First-principles data

* Si diffusion via the O–Si⁴⁺–O path around site 22 of a rough SiO2/Si(001) interface (∠Si–O–Si = 145°, 130°): r2SCAN (VASP, on a learned potential's structure, cutoff ev: 700) formation energy referenced to the atom in crystalline Si 4.75 eV
* O hopping along Si⁰-Si¹⁺-O at a Si(110)/SiO2 interface, model G (entry 50: Si-Si 2.38 Å, Si-O-Si 150°) at +1.0% strain: HSE06 (CP2K, on relaxed structures) formation energy referenced to the atom in crystalline Si -0.9 eV